Computed values

compound & system & method & remark & thermochemical threshold at 0 K [eV] \\
\hline
gas-phase ion-pair formation e⁻ + Hf(OMe)4(NMe3) → Hf(OMe)4⁻ + NMe3⁺ + e⁻ & - & PBE0-D3(BJ)//ωB97X-D3(BJ) & not checked against measurements & 8.96 \\
the gas-phase dissociative electron attachment e⁻ + Se(NHMe)(NEtMe) → Se(NEtMe)⁻ + NHMe & - & r2SCAN-D4//ωB97X-D3(BJ) & not checked against measurements & 0.39 \\
gas-phase dissociative ionization e⁻ + La(NMe2)2(OH) → La(NMe2)(OH) + NMe2⁺ (rearranged) + 2 e⁻ & - & CCSD(T)//ωB97X-D3(BJ) & not checked against measurements & 9.11 \\
process TiCl$_{3}$(O$_{2}$CH)(g) + e⁻ → TiCl$_{2}$(O$_{2}$CH)(g) + Cl⁺(g) + 2e⁻ & - & CCSD(T)//ωB97X-D3(BJ) & not checked against measurements; some of this molecule's thresholds have a large triples correction & 16.25 \\
gas-phase dissociative electron attachment e⁻ + CrO2(OEt)2 → CrO(OEt)2⁻ + O & - & r2SCAN-D4//ωB97X-D3(BJ) & not checked against measurements; the double hybrid and the other functionals disagree & 3.99 \\
gas-phase dissociative electron attachment e⁻ + Ni(OH)(dmamp) → Ni(OH) + dmamp⁻ & dmamp: 1-dimethylamino-2-methyl-2-propoxo & ωB97M-V//ωB97X-D3(BJ) & not checked against measurements & 2.51 \\
gas-phase ion-pair formation e⁻ + NbPhF4 → NbF4⁻ + Ph⁺ + e⁻ & - & r2SCAN-D4//ωB97X-D3(BJ) & not checked against measurements & 9.72 \\
the gas-phase ion-pair formation e⁻ + Sc(NH2)(NEtMe)2 → Sc(NH2)(NEtMe)⁻ + NEtMe⁺ (rearranged) + e⁻ & - & PBE0-D3(BJ)//ωB97X-D3(BJ) & not checked against measurements & 8.34 \\
gas-phase dissociative ionization e⁻ + MnCp(CO)(NCMe) → MnCp(NCMe)⁺ (rearranged) + CO + 2 e⁻ & NCMe: acetonitrile & r2SCAN-D4//ωB97X-D3(BJ) & not checked against measurements; a ground state's spin is unsure & 6.41 \\
gas-phase dissociative ionization e⁻ + PMe2(NEt2) → PMe2⁺ + NEt2 + 2 e⁻ & - & CCSD(T)//ωB97X-D3(BJ) & not checked against measurements & 10.92 \\
gas-phase dissociative electron attachment e⁻ + SbCl2(OtBu) → SbCl(OtBu) + Cl⁻ & - & r2SCAN-D4//ωB97X-D3(BJ) & not checked against measurements & -0.05 \\
gas-phase dissociative electron attachment e⁻ + SiMe2F(NHSiMe3) → SiMeF(NHSiMe3) + CH3⁻ & - & CCSD(T)//ωB97X-D3(BJ) & not checked against measurements & 4.03 \\